DFT results

Compound, Space group, System, Theory, E_surf [J/m^2]
HgZn2S2Se(11-20) slab, "R3m, rhombohedral", 7.9 Å thick film, r2SCAN, 0.24